a-In-Zn-O (cation ratio In:Zn = 2:1), In atom (bonded to 6 O; 3.94 Å from the defect) at an O vacancy (charge +2; the missing O was bonded to 4 In; nearest metals In at 2.0 Å, In at 2.1 Å, In at 2.3 Å, In at 2.6 Å and In at 3.4 Å) by r2SCAN meta-GGA (remark: such values missed their lab check, which had only other elements; a learned potential made the glass) => quadrupole coupling C_Q of ¹¹⁵In 79 MHz, field-gradient asymmetry η 0.75
L12 Al$_{3}$Sc, $\mathrm{Nb_{Al}}$ defect by GGA-PBEsol (remark: not checked against measurements) => lowest principal value of the elastic dipole (positive if it expands the crystal) 2.3 eV, middle principal value of the elastic dipole (positive if it expands the crystal) 2.3 eV, highest principal value of the elastic dipole (positive if it expands the crystal) 7.2 eV
Au in Fm-3m, interstitial F, in the lowest form on its migration path by GGA-PBEsol (remark: this method missed its lab check) => isotropic principal value of the elastic dipole (positive if it expands the crystal) 19.5 eV
a-Ga-Zn-O (cation ratio Ga:Zn = 2:1), Zn atom (bonded to 5 O; to 4 O without the defect; 3.78 Å from the defect) at interstitial H (charge -1; as H on metal; nearest metals Ga at 1.7 Å, Ga at 1.8 Å, Ga at 3.2 Å, Ga at 3.3 Å and Ga at 3.6 Å) by r2SCAN meta-GGA (remark: not checked against measurements; a learned potential made the glass; usually not the lowest form at this charge; includes a lasting rearrangement of the glass; without the cell's charged background, about 0.2 eV higher per unit of positive charge; with the core hole its sign may differ) => initial-state Zn 1s binding-energy shift (relative to its element's mean in the defect-free film) 0.04 eV, initial-state Zn 1s binding-energy shift (relative to the same atom without the defect) -0.54 eV
gas-phase reaction Fe(dmap)2 → Fe(dmap) + dmap, dmap: 1-dimethylamino-2-propoxo by a collision-limit estimate on ωB97M-V//PBE0-D3(BJ) (remark: not checked against measurements; the functionals disagree widely; a ground state's spin is unsure) => log10 of an upper bound on the high-pressure rate constant in s⁻¹ (200 °C) -31.1, log10 of an upper bound on the high-pressure rate constant in s⁻¹ (300 °C) -22.0, log10 of an upper bound on the high-pressure rate constant in s⁻¹ (400 °C) -15.5
gas-phase dissociation BHMe → BH + CH3 by r²SCAN-D4//ωB97X-D3(BJ) (remark: not checked against measurements) => bond dissociation energy at 0 K 3.91 eV
gas-phase dissociation Sn(nBu)Cl3 → SnCl3 + nBu by ωB97M-V//ωB97X-D3(BJ) (remark: not checked against measurements) => bond dissociation energy at 0 K 2.86 eV
amorphous InGaZnO$_{4}$ quenched at 3 K/ps, Zn atom (bonded to 4 O; 3.93 Å from the defect) at an O vacancy holding two H (charge +2; as one H on metal and a hydroxyl; the missing O was bonded to 3 In and 1 Zn; nearest metals In at 2.1 Å, In at 2.1 Å, In at 2.6 Å, Zn at 2.7 Å and Ga at 3.2 Å) by r2SCAN meta-GGA (remark: not checked against measurements; a learned potential made the glass; without the cell's charged background, about 0.2 eV higher per unit of positive charge; with the core hole its sign may differ) => initial-state Zn 1s binding-energy shift (relative to its element's mean in the defect-free film) -0.05 eV, initial-state Zn 1s binding-energy shift (relative to the same atom without the defect) 0.23 eV